Computed values

Rh (Fm-3m), cleavage through a sheet of interstitial He in the (111) plane, 4.0 He per nm² or 1 per 4 primitive cells of the plane, neutral cell, cut between atomic planes 2.19 Å apart by PBEsol on rescaled r2SCAN geometries (remark: not checked against measurements; may be of another magnetic state) → E_seg per He atom (bulk → relaxed cleavage surface, negative values weaken cohesion) -5.09 eV, change in relaxed work of separation ΔW_sep/W_sep,0 relative to the pure crystal -67.2 %, relaxed cleavage energy (sum over both faces) 1.611 J m⁻²